First-principles data

Crystal; Space group; Case; Functional; Remark; V/N [Å³ per atom]
In3BN3Sb; P3m1, trigonal; -; SCAN+rVV10; -; 16
Mg3VNi4; R-3m, rhombohedral; -2.4% [11-20] uniaxial strain; DFT-PBEsol; -; 13
Ca4SbSe2Cl; I4/mmm; -; DFT-r2SCAN; -; 28
VFe2C; Pna2_1, orthorhombic; -1.5% [100] uniaxial strain; DFT-r2SCAN; doubtful; 10
Mg4CdZnS6; P2/m; -; BLYP; -; 19
Cs4F3Br; Pmmm, orthorhombic; -; DFT-r2SCAN; -; 33
NiGe2; C2/m, monoclinic; -; DFT-PBEsol; -; 15
4H-GeC; P6_3mc, hexagonal; -3% [0001] uniaxial strain; r2SCAN+D3(BJ)-ATM; -; 12